Relaxed structures from a DFT study of interstitial C near the interface of SiO2 on the polar faces of 4H-SiC (model 3)

They can include metastable forms and reference structures, such as a clean host or a free molecule. Learned potentials proposed many of the starting structures, and made any amorphous part.

A periodic cell (C92H8O62Si119, charge +2), relaxed in r2SCAN:
281
Lattice="11.0972 0 0 -0.4268 11.089 0 -0.2774 0.1456 26.3739" pbc="T T T"
C 4.131 4.495 0.593
C 3.274 7.484 0.576
C 0.042 0.049 0.737
C 8.037 0.784 0.656
C 5.034 1.522 0.684
C 1.964 2.181 0.739
C 10.133 3.008 0.717
C 7.142 3.761 0.663
C 1.157 5.218 0.733
C 6.316 6.705 0.748
C 5.514 9.641 0.661
C 9.3 5.963 0.785
C 0.335 8.169 0.781
C 8.513 8.981 0.81
C 2.42 10.406 0.831
Si 3.721 2.748 1.218
Si 2.868 5.737 1.25
Si 9.776 1.259 1.26
Si 6.742 2.023 1.292
Si 0.729 3.494 1.321
Si 8.853 4.238 1.31
Si 5.857 4.978 1.292
Si 8.032 7.201 1.33
Si 5.016 7.938 1.285
Si 4.193 10.881 1.266
Si -0.102 6.452 1.356
Si 2.03 8.655 1.362
Si 10.232 9.443 1.393
Si 7.177 10.181 1.355
Si 1.629 0.541 1.608
C 9.73 1.27 3.19
C 6.729 2.016 3.188
C 3.725 2.756 3.154
C 0.748 3.492 3.219
C 8.856 4.23 3.208
C 5.862 4.974 3.186
C 2.886 5.724 3.167
C -0.097 6.453 3.243
C 8.017 7.211 3.221
C 5.011 7.935 3.187
C 7.166 10.158 3.231
C 4.171 10.883 3.187
C 2.04 8.66 3.252
C 10.177 9.42 3.275
C 1.615 0.538 3.401
Si 6.302 0.293 3.833
Si 8.44 2.503 3.824
Si 5.439 3.249 3.805
Si 2.459 3.994 3.811
Si 10.566 4.729 3.847
Si 7.578 5.469 3.825
Si 4.585 6.209 3.815
Si 6.724 8.427 3.833
Si 3.744 9.163 3.844
Si 3.346 1.042 3.869
Si 0.311 1.787 3.891
Si 1.611 6.937 3.856
Si 9.726 7.69 3.865
Si 0.767 9.88 3.93
Si 8.879 10.648 3.858
C 6.301 0.288 5.736
C 8.435 2.504 5.732
C 5.442 3.248 5.716
C 2.46 3.99 5.725
C 10.57 4.73 5.749
C 7.577 5.468 5.73
C 4.586 6.208 5.721
C 6.722 8.422 5.736
C 3.74 9.166 5.747
C 3.328 1.037 5.764
C 0.318 1.779 5.779
C 1.609 6.941 5.756
C 9.718 7.687 5.765
C 0.759 9.894 5.81
C 8.867 10.641 5.759
Si 6.724 2.014 6.34
Si 8.862 4.234 6.348
Si 5.865 4.977 6.336
Si 1.609 0.546 6.388
Si 9.711 1.277 6.373
Si 3.74 2.764 6.355
Si 0.755 3.504 6.372
Si 2.885 5.71 6.357
Si -0.098 6.454 6.374
Si 8.006 7.193 6.356
Si 5.015 7.928 6.353
Si 2.04 8.661 6.388
Si 10.14 9.409 6.396
Si 7.156 10.143 6.359
Si 4.172 10.886 6.367
C 6.72 2.009 8.238
C 8.867 4.237 8.245
C 5.86 4.977 8.237
C 1.601 0.545 8.296
C 9.713 1.272 8.262
C 3.73 2.761 8.25
C 0.756 3.5 8.275
C 2.878 5.709 8.259
C -0.097 6.461 8.277
C 8.007 7.194 8.252
C 5.01 7.925 8.253
C 2.032 8.664 8.286
C 10.138 9.413 8.297
C 7.155 10.135 8.263
C 4.162 10.883 8.261
Si 7.15 3.744 8.831
Si 10.983 0.049 8.92
Si 8.01 0.776 8.865
Si 5.003 1.528 8.86
Si 2.036 2.272 8.908
Si 10.142 2.992 8.873
Si 4.151 4.478 8.873
Si 1.174 5.223 8.9
Si 9.289 5.971 8.874
Si 6.303 6.704 8.862
Si 3.306 7.425 8.889
Si 0.321 8.186 8.915
Si 8.438 8.905 8.91
Si 5.443 9.649 8.871
Si 2.455 10.392 8.891
C 7.147 3.747 10.707
C 8.007 0.767 10.761
C 4.992 1.529 10.761
C 2.036 2.274 10.84
C 10.138 2.982 10.773
C 4.14 4.477 10.78
C 1.163 5.221 10.82
C 9.298 5.977 10.775
C 6.305 6.709 10.762
C 3.296 7.415 10.803
C 0.321 8.199 10.841
C 8.445 8.896 10.842
C 5.438 9.644 10.773
C 2.452 10.389 10.795
C 10.55 11.144 10.851
Si 6.719 2.017 11.291
Si 8.861 4.238 11.305
Si 5.863 4.977 11.311
Si 1.605 0.536 11.42
Si 0.724 3.494 11.421
Si 2.867 5.692 11.439
Si -0.101 6.473 11.433
Si 8.007 7.158 11.447
Si 5.006 7.914 11.369
Si 2.038 8.666 11.418
Si 7.152 10.133 11.384
Si 4.163 10.887 11.361
Si 9.675 1.287 11.453
Si 3.754 2.77 11.452
Si 10.139 9.426 11.499
C 6.713 1.996 13.115
C 8.879 4.251 13.132
C 5.841 4.989 13.14
C 1.62 0.54 13.315
C -0.08 6.49 13.349
C 4.995 7.889 13.288
C 2.063 8.667 13.348
C 7.136 10.114 13.269
C 4.178 10.889 13.271
C 0.691 3.489 13.354
C 2.862 5.678 13.404
C 7.993 7.123 13.42
C 9.639 1.299 13.457
C 3.781 2.783 13.474
C 10.148 9.448 13.487
Si 6.324 0.332 13.774
Si 10.477 4.783 13.847
Si 3.787 9.166 13.819
Si 3.346 1.033 13.914
Si 0.3 1.726 13.898
Si 8.277 2.659 13.891
Si 5.645 3.303 13.909
Si 7.519 5.268 13.9
Si 4.615 6.133 13.873
Si 6.7 8.382 13.856
Si 2.395 3.953 13.987
Si 1.628 6.958 13.998
Si 9.706 7.679 14.025
Si 0.822 9.918 13.998
Si 8.77 10.642 14.031
C 7.154 3.737 15.133
O 6.406 0.511 15.405
O 10.114 5.011 15.461
O 4.811 5.968 15.499
H 9.73 7.668 15.51
O 6.471 8.377 15.481
O 3.4 0.826 15.568
O 0.489 1.627 15.58
O 1.266 9.944 15.632
O 2.036 3.809 15.678
O 1.74 7.102 15.654
O 3.938 9.382 15.745
O 8.417 10.618 15.671
H 7.153 3.734 16.219
Si 2.651 10.493 16.264
Si 0.935 2.894 16.404
Si 7.083 11.103 16.48
Si 5.423 8.838 16.593
Si 10.351 5.004 17.043
Si 4.66 6.051 17.096
O 10.75 3.412 17.246
Si 1.821 6.676 17.214
O 6.199 10.016 17.361
O 7.926 1.205 17.461
O 0.604 5.701 17.529
O 3.134 5.797 17.515
O 5.013 7.599 17.517
O 5.522 4.931 17.845
O 2.727 10.681 17.829
O 9.247 5.653 18.003
C 1.663 2.775 18.222
O 1.783 7.848 18.327
Si 7.645 1.692 18.963
O 7.098 3.213 18.957
Si 5.784 4.116 19.227
O 1.721 3.101 19.286
O 10.528 7.68 19.418
Si 9.619 6.326 19.476
Si 2.647 10.54 19.457
O 4.546 3.15 19.646
O 6.56 0.727 19.694
Si 0.942 8.219 19.695
O 9.049 1.62 19.767
O 1.223 9.829 19.804
O 3.903 9.606 19.859
O 3.144 0.942 20.09
O 8.197 6.728 20.08
O 10.419 5.164 20.292
O 6.048 5.193 20.388
O 5.879 7.84 20.494
Si 3.94 2.183 20.824
Si 6.79 6.555 20.847
Si 4.817 8.932 21.032
O 1.413 7.597 21.114
Si 6.347 0.599 21.315
Si 9.119 1.684 21.387
O 5.097 1.53 21.728
O 5.641 10.151 21.719
O 2.997 3.058 21.781
O 9.487 3.183 21.807
Si 10.389 4.514 21.79
O 10.174 0.634 21.989
O 7.669 1.238 21.976
O 3.819 8.177 22.03
O 2.865 5.711 22.072
Si 2.503 7.28 22.289
O 0.751 4.185 22.368
O 7.105 6.403 22.421
Si 2.347 4.277 22.626
O 9.655 5.591 22.716
O 8.748 9.627 23.247
Si 8.287 5.995 23.446
Si 9.518 11.043 23.443
O 2.027 7.6 23.833
O -0.111 11.005 24.108
O 2.723 4.205 24.206
O 8.7 7.273 24.32
O 9.041 0.839 24.438
Si 8.071 8.733 24.42
O 7.835 4.869 24.479
O 6.463 8.599 24.51
O 7.126 2.415 24.649
O 5.311 4.171 24.587
O 5.984 11.085 24.639
O 4.083 6.419 24.744
O 3.97 9.114 24.667
Si 3.172 7.741 25.044
Si 3.941 4.837 25.107
Si 7.604 0.984 25.176
Si 6.78 3.873 25.184
Si 5.399 9.664 25.18
Si 0.833 0.384 25.557
O 1.373 1.96 25.692
O 8.543 9.445 25.783
O 1.755 10.537 25.78
H 4.764 1.649 25.959
H 9.887 3.178 25.992
H 0.824 5.358 26.007
H 6.057 6.85 26.026
H 9.061 6.121 26.071
H 0.056 8.326 26.057

A periodic cell (C92H8O62Si119, charge +1, net moment 1 μB), relaxed in r2SCAN:
281
Lattice="11.0972 0 0 -0.4268 11.089 0 -0.2774 0.1456 26.3739" pbc="T T T"
C 4.123 4.505 0.598
C 3.272 7.495 0.573
C 0.035 0.057 0.737
C 8.029 0.794 0.658
C 5.029 1.534 0.685
C 1.962 2.18 0.729
C 10.13 3.016 0.715
C 7.134 3.77 0.663
C 1.156 5.224 0.73
C 6.311 6.715 0.747
C 5.506 9.653 0.662
C 9.297 5.973 0.778
C 0.332 8.179 0.776
C 8.507 8.986 0.805
C 2.417 10.426 0.822
Si 3.72 2.765 1.226
Si 9.763 1.27 1.264
Si 6.738 2.036 1.297
Si 0.719 3.508 1.328
Si 8.844 4.25 1.307
Si 5.85 4.989 1.293
Si 2.866 5.749 1.256
Si 8.025 7.21 1.331
Si 5.01 7.949 1.286
Si 4.194 10.894 1.273
Si -0.109 6.462 1.355
Si 2.024 8.661 1.363
Si 10.222 9.45 1.396
Si 7.17 10.191 1.355
Si 1.61 0.548 1.617
C 9.73 1.282 3.189
C 6.728 2.028 3.188
C 3.723 2.767 3.154
C 0.75 3.503 3.216
C 8.857 4.243 3.203
C 5.861 4.987 3.184
C 2.886 5.739 3.168
C -0.095 6.466 3.239
C 8.018 7.223 3.218
C 5.011 7.949 3.186
C 2.041 8.677 3.248
C 7.166 10.17 3.229
C 4.171 10.897 3.189
C 10.178 9.433 3.272
C 1.615 0.55 3.402
Si 6.302 0.306 3.841
Si 8.438 2.517 3.829
Si 5.439 3.264 3.812
Si 2.461 4.01 3.821
Si 7.577 5.483 3.829
Si 4.586 6.224 3.822
Si 6.723 8.44 3.84
Si 3.346 1.056 3.879
Si 0.308 1.801 3.902
Si 10.564 4.745 3.851
Si 1.612 6.952 3.862
Si 9.725 7.704 3.871
Si 3.746 9.177 3.852
Si 0.766 9.893 3.94
Si 8.877 10.66 3.865
C 6.304 0.302 5.735
C 8.441 2.519 5.728
C 5.447 3.263 5.713
C 2.467 4.008 5.725
C 10.577 4.747 5.745
C 7.582 5.483 5.725
C 4.592 6.225 5.72
C 6.726 8.437 5.735
C 3.744 9.182 5.747
C 3.333 1.053 5.766
C 0.324 1.795 5.78
C 1.616 6.96 5.754
C 9.724 7.704 5.761
C 0.765 9.909 5.812
C 8.872 10.656 5.758
Si 6.729 2.027 6.349
Si 5.871 4.991 6.344
Si 1.616 0.56 6.406
Si 9.717 1.292 6.383
Si 3.747 2.78 6.368
Si 0.763 3.521 6.383
Si 8.869 4.25 6.353
Si 2.895 5.729 6.369
Si -0.09 6.474 6.383
Si 8.012 7.209 6.363
Si 5.02 7.945 6.367
Si 2.048 8.678 6.406
Si 10.148 9.425 6.411
Si 7.161 10.158 6.371
Si 4.176 10.901 6.382
C 6.728 2.025 8.233
C 3.74 2.78 8.25
C 8.877 4.256 8.233
C 5.868 4.995 8.23
C 8.018 7.214 8.245
C 1.61 0.564 8.3
C 9.722 1.29 8.259
C 0.767 3.522 8.272
C 2.89 5.734 8.258
C -0.085 6.486 8.27
C 5.016 7.944 8.255
C 2.043 8.686 8.293
C 10.149 9.434 8.3
C 7.163 10.153 8.261
C 4.168 10.901 8.265
Si 7.161 3.76 8.835
Si 10.995 0.071 8.942
Si 8.021 0.793 8.879
Si 5.011 1.543 8.878
Si 2.048 2.291 8.926
Si 10.152 3.011 8.88
Si 4.159 4.496 8.889
Si 1.189 5.249 8.909
Si 9.304 5.989 8.876
Si 6.314 6.721 8.868
Si 3.315 7.447 8.921
Si 0.338 8.21 8.94
Si 8.449 8.925 8.922
Si 5.452 9.667 8.891
Si 2.464 10.411 8.926
C 7.162 3.764 10.695
C 6.322 6.726 10.745
C 8.022 0.786 10.759
C 5.002 1.544 10.762
C 2.049 2.302 10.834
C 10.152 3.005 10.759
C 4.149 4.499 10.781
C 1.182 5.257 10.801
C 9.32 5.996 10.756
C 3.307 7.444 10.827
C 8.459 8.917 10.832
C 5.451 9.663 10.775
C 2.459 10.419 10.822
C -0.11 0.084 10.856
C 0.342 8.232 10.851
Si 6.728 2.036 11.3
Si 8.876 4.261 11.307
Si 5.876 4.998 11.311
Si 0.739 3.534 11.416
Si -0.082 6.503 11.441
Si 8.026 7.172 11.439
Si 5.028 7.932 11.398
Si 7.162 10.153 11.402
Si 4.175 10.903 11.407
Si 1.608 0.579 11.465
Si 9.687 1.318 11.479
Si 3.766 2.79 11.479
Si 2.876 5.716 11.476
Si 2.055 8.704 11.495
Si 10.149 9.454 11.516
C 6.726 2.013 13.11
C 8.901 4.27 13.122
C 5.862 5.001 13.124
C 1.62 0.598 13.345
C 0.709 3.56 13.281
C -0.06 6.525 13.334
C 5.037 7.896 13.27
C 7.154 10.128 13.275
C 4.2 10.893 13.29
C 2.874 5.695 13.433
C 8.033 7.126 13.363
C 2.089 8.717 13.43
C 9.642 1.335 13.452
C 3.8 2.791 13.457
C 10.154 9.479 13.464
Si 6.332 0.347 13.789
Si 10.509 4.816 13.842
Si 3.369 1.03 13.943
Si 8.284 2.684 13.889
Si 5.653 3.32 13.903
Si 7.54 5.287 13.887
Si 4.64 6.154 13.873
Si 6.747 8.368 13.856
Si 0.291 1.848 13.977
Si 2.392 3.94 14.032
Si 1.637 6.992 14.037
Si 9.723 7.705 14.007
Si 3.858 9.168 13.979
Si 0.808 9.982 14.045
Si 8.787 10.676 14.032
C 7.168 3.763 15.121
O 6.455 0.559 15.403
O 10.163 5.027 15.441
O 4.872 5.941 15.48
H 9.724 7.691 15.487
O 6.705 8.263 15.479
O 3.4 0.822 15.565
O 2.014 3.623 15.643
O 4.217 9.132 15.613
O 1.664 7.099 15.684
O 1 10.155 15.688
O 8.466 10.677 15.667
Si 0.835 2.531 16.157
H 7.168 3.764 16.207
Si 5.546 8.738 16.51
Si 7.105 11.099 16.479
Si 2.324 0.128 16.56
Si 10.454 4.819 17.014
O 1.392 1.341 17.104
O 10.782 3.231 17.093
Si 4.72 6.035 17.082
Si 1.812 6.622 17.231
O 6.287 9.948 17.296
O 7.898 1.2 17.484
O 0.657 5.577 17.543
O 3.189 5.848 17.475
O 5.22 7.521 17.518
O 5.51 4.848 17.82
O 2.638 10.592 17.831
O 9.319 5.451 17.985
O 1.739 7.76 18.379
Si 7.583 1.661 18.98
O 7.031 3.176 19.028
Si 5.705 4.078 19.229
C 1.257 3.026 19.404
Si 9.593 6.205 19.423
O 10.472 7.584 19.42
Si 2.559 10.497 19.443
O 6.511 0.672 19.704
O 4.471 3.121 19.654
Si 0.877 8.153 19.705
O 8.971 1.599 19.804
O 1.148 9.761 19.837
O 0.52 2.371 19.949
O 3.824 9.566 19.87
O 8.134 6.609 19.964
O 3.08 0.882 20.128
O 10.365 5.109 20.351
O 5.936 5.186 20.382
O 5.865 7.842 20.492
Si 3.863 2.143 20.806
Si 6.75 6.523 20.78
Si 4.76 8.903 21.013
O 1.334 7.554 21.155
Si 6.28 0.567 21.318
Si 9.048 1.671 21.407
O 5.046 1.522 21.721
O 5.555 10.123 21.743
O 2.943 3.011 21.811
Si 10.337 4.463 21.834
O 9.38 3.166 21.888
O 10.143 0.649 22.006
O 7.615 1.168 22.009
O 3.788 8.11 22.025
O 2.801 5.667 22.103
Si 2.454 7.242 22.282
O 0.688 4.123 22.444
O 7.118 6.397 22.358
Si 2.29 4.229 22.64
O 9.653 5.559 22.785
O 8.737 9.631 23.251
Si 8.259 6.001 23.42
Si 9.504 11.047 23.437
O 2.012 7.581 23.849
O -0.122 11 24.113
O 2.685 4.189 24.232
O 8.668 7.276 24.31
Si 8.057 8.736 24.414
O 9.046 0.824 24.472
O 7.757 4.923 24.49
O 6.45 8.617 24.522
O 5.269 4.115 24.604
O 7.157 2.435 24.652
O 3.956 9.116 24.673
O 5.963 11.107 24.654
O 4.087 6.405 24.753
Si 3.17 7.729 25.026
Si 3.914 4.823 25.1
Si 7.599 0.994 25.173
Si 6.756 3.879 25.179
Si 5.383 9.679 25.174
Si 0.811 0.39 25.554
O 1.376 1.964 25.703
O 8.545 9.436 25.784
O 1.762 10.579 25.787
H 4.759 1.662 25.96
H 9.885 3.186 25.99
H 0.827 5.363 26.005
H 6.054 6.858 26.025
H 9.052 6.136 26.062
H 0.05 8.335 26.051

A periodic cell (C92H8O62Si119, charge +1, net moment 1 μB), relaxed in r2SCAN:
281
Lattice="11.0972 0 0 -0.4268 11.089 0 -0.2774 0.1456 26.3739" pbc="T T T"
C 4.125 4.495 0.588
C 3.268 7.486 0.585
C 0.035 0.053 0.741
C 8.03 0.787 0.666
C 5.029 1.525 0.69
C 1.957 2.184 0.743
C 10.127 3.012 0.723
C 7.139 3.764 0.672
C 1.152 5.22 0.736
C 5.507 9.643 0.67
C 9.296 5.967 0.79
C 6.31 6.708 0.752
C 0.33 8.174 0.785
C 8.507 8.983 0.815
C 2.413 10.41 0.834
Si 3.715 2.751 1.222
Si 9.769 1.264 1.268
Si 6.737 2.027 1.302
Si 0.724 3.497 1.327
Si 8.85 4.243 1.318
Si 5.85 4.98 1.295
Si 2.864 5.737 1.253
Si 8.026 7.204 1.337
Si 5.01 7.94 1.294
Si 4.187 10.884 1.273
Si -0.106 6.456 1.361
Si 2.025 8.659 1.369
Si 10.226 9.447 1.399
Si 7.171 10.184 1.364
Si 1.623 0.545 1.613
C 9.726 1.276 3.195
C 6.724 2.021 3.193
C 3.72 2.761 3.156
C 0.744 3.498 3.223
C 8.852 4.236 3.213
C 5.856 4.979 3.187
C 2.882 5.728 3.169
C -0.1 6.459 3.246
C 8.012 7.216 3.224
C 5.006 7.941 3.192
C 7.161 10.163 3.236
C 4.166 10.888 3.192
C 2.036 8.666 3.256
C 10.172 9.426 3.278
C 1.611 0.544 3.404
Si 6.297 0.299 3.841
Si 8.435 2.509 3.831
Si 5.433 3.255 3.812
Si 2.455 4 3.819
Si 7.573 5.474 3.83
Si 4.58 6.214 3.822
Si 6.72 8.433 3.841
Si 3.341 1.048 3.877
Si 0.307 1.793 3.899
Si 10.562 4.735 3.854
Si 1.608 6.943 3.862
Si 9.723 7.696 3.871
Si 3.74 9.169 3.852
Si 0.763 9.887 3.937
Si 8.875 10.653 3.866
C 6.296 0.295 5.739
C 8.431 2.511 5.735
C 5.438 3.255 5.718
C 2.458 3.998 5.729
C 7.574 5.475 5.731
C 4.583 6.217 5.724
C 6.718 8.43 5.739
C 3.325 1.045 5.768
C 0.315 1.787 5.783
C 10.568 4.738 5.752
C 1.608 6.95 5.758
C 9.716 7.695 5.766
C 3.737 9.175 5.752
C 0.756 9.902 5.814
C 8.863 10.649 5.762
Si 6.719 2.021 6.348
Si 5.862 4.984 6.343
Si 1.606 0.554 6.399
Si 9.707 1.285 6.38
Si 3.737 2.772 6.365
Si 0.753 3.512 6.379
Si 8.859 4.242 6.353
Si 2.884 5.719 6.367
Si -0.099 6.464 6.38
Si 8.003 7.2 6.36
Si 5.012 7.937 6.364
Si 2.038 8.67 6.399
Si 10.138 9.416 6.404
Si 7.151 10.151 6.368
Si 4.168 10.895 6.378
C 6.716 2.018 8.24
C 8.866 4.246 8.241
C 5.857 4.985 8.235
C 8.007 7.203 8.249
C 1.599 0.555 8.301
C 9.71 1.282 8.263
C 3.728 2.77 8.255
C 0.756 3.511 8.276
C 2.878 5.722 8.264
C -0.095 6.474 8.275
C 5.008 7.936 8.258
C 2.032 8.676 8.291
C 10.137 9.422 8.299
C 7.151 10.145 8.264
C 4.158 10.894 8.267
Si 7.148 3.753 8.834
Si 10.981 0.06 8.927
Si 8.006 0.785 8.872
Si 4.998 1.537 8.876
Si 2.034 2.283 8.92
Si 10.141 3.003 8.877
Si 4.149 4.487 8.883
Si 1.174 5.236 8.906
Si 9.292 5.98 8.873
Si 6.302 6.712 8.864
Si 3.304 7.439 8.906
Si 0.324 8.198 8.928
Si 8.434 8.916 8.913
Si 5.438 9.661 8.886
Si 2.454 10.403 8.91
C 7.149 3.756 10.703
C 6.308 6.716 10.749
C 10.973 0.069 10.848
C 8.003 0.777 10.759
C 4.986 1.538 10.772
C 2.033 2.288 10.847
C 10.14 2.994 10.768
C 4.138 4.487 10.785
C 1.167 5.238 10.815
C 9.306 5.986 10.763
C 3.296 7.433 10.815
C 0.328 8.216 10.846
C 8.441 8.907 10.832
C 5.432 9.659 10.782
C 2.449 10.407 10.812
Si 6.715 2.027 11.298
Si 8.864 4.25 11.303
Si 5.865 4.987 11.309
Si 1.598 0.552 11.435
Si 0.725 3.516 11.425
Si -0.095 6.488 11.436
Si 8.012 7.162 11.433
Si 5.015 7.923 11.385
Si 7.146 10.143 11.394
Si 4.158 10.899 11.405
Si 9.67 1.3 11.452
Si 3.75 2.781 11.474
Si 2.867 5.709 11.452
Si 2.046 8.69 11.461
Si 10.134 9.437 11.493
C 6.709 2.007 13.114
C 8.884 4.262 13.125
C 5.843 4.994 13.131
C 1.598 0.564 13.329
C 0.69 3.524 13.342
C -0.068 6.511 13.346
C 5.019 7.893 13.265
C 7.131 10.121 13.275
C 4.17 10.902 13.312
C 9.631 1.317 13.432
C 2.863 5.699 13.404
C 8.015 7.119 13.37
C 2.08 8.707 13.392
C 3.77 2.792 13.498
C 10.136 9.461 13.455
Si 6.316 0.344 13.791
Si 3.324 1.033 13.948
Si 0.277 1.777 13.89
Si 8.275 2.672 13.883
Si 5.643 3.315 13.913
Si 10.476 4.811 13.85
Si 7.524 5.28 13.885
Si 4.624 6.153 13.861
Si 6.728 8.362 13.851
Si 2.387 3.979 14.015
Si 1.64 6.994 14.008
Si 9.705 7.693 14.002
Si 3.842 9.162 13.952
Si 0.792 9.936 13.997
Si 8.769 10.659 14.015
C 7.16 3.753 15.125
O 6.439 0.558 15.412
O 10.091 5.054 15.456
O 4.808 5.948 15.478
H 9.716 7.697 15.485
O 6.66 8.258 15.478
O 3.256 0.873 15.61
O 0.4 1.77 15.556
O 4.174 9.162 15.604
O 2.015 3.871 15.697
O 1.759 7.154 15.654
O 1.029 10.009 15.678
O 8.451 10.647 15.653
H 7.164 3.753 16.211
Si 0.916 2.977 16.467
Si 5.508 8.752 16.503
Si 1.998 10.95 16.544
Si 7.101 11.085 16.47
Si 10.345 5.082 17.042
Si 4.685 6.045 17.078
Si 1.848 6.731 17.212
O 10.766 3.533 17.309
O 6.264 9.95 17.294
O 7.941 1.172 17.476
O 0.569 5.841 17.506
O 3.153 5.844 17.51
O 5.154 7.542 17.514
C 1.514 0.962 17.819
O 5.518 4.873 17.788
O 2.89 10.479 17.8
O 1.591 2.184 17.877
O 9.232 5.722 18.009
O 1.819 7.864 18.367
Si 7.639 1.668 18.963
O 7.089 3.188 18.962
Si 5.778 4.108 19.187
Si 2.702 10.495 19.442
Si 9.629 6.36 19.483
O 10.539 7.715 19.451
O 4.527 3.169 19.614
O 6.557 0.703 19.705
Si 0.964 8.222 19.716
O 9.037 1.611 19.78
O 1.263 9.828 19.828
O 3.94 9.596 19.929
O 3.161 0.933 20.002
O 8.221 6.751 20.13
O 6.051 5.211 20.327
O 10.427 5.193 20.295
O 5.913 7.854 20.568
Si 3.904 2.189 20.754
Si 6.8 6.54 20.853
O 1.426 7.603 21.142
Si 4.845 8.936 21.1
Si 6.323 0.62 21.323
Si 9.096 1.705 21.392
O 5.05 1.541 21.692
O 2.935 3.052 21.703
O 9.483 3.203 21.805
Si 10.392 4.531 21.781
O 5.646 10.176 21.782
O 10.142 0.648 22.005
O 7.636 1.288 21.985
O 2.878 5.708 22.081
O 3.84 8.168 22.086
Si 2.514 7.275 22.307
O 0.743 4.206 22.389
O 7.085 6.322 22.43
Si 2.345 4.267 22.598
O 9.664 5.602 22.723
O 8.734 9.63 23.255
Si 8.288 5.973 23.448
Si 9.499 11.049 23.45
O 2.017 7.593 23.849
O -0.128 11.01 24.115
O 2.755 4.172 24.174
O 8.67 7.268 24.316
Si 8.054 8.731 24.422
O 9.026 0.839 24.454
O 7.875 4.846 24.501
O 6.446 8.602 24.513
O 5.333 4.202 24.589
O 7.103 2.411 24.664
O 3.954 9.118 24.687
O 5.968 11.088 24.655
O 4.07 6.418 24.751
Si 3.942 4.833 25.095
Si 3.161 7.74 25.054
Si 7.59 0.984 25.189
Si 6.79 3.876 25.195
Si 5.386 9.666 25.19
Si 0.822 0.39 25.561
O 1.362 1.966 25.695
O 8.532 9.438 25.786
O 1.745 10.545 25.783
H 4.761 1.652 25.964
H 9.881 3.184 25.998
H 0.818 5.36 26.01
H 6.05 6.854 26.03
H 9.056 6.125 26.076
H 0.051 8.331 26.061
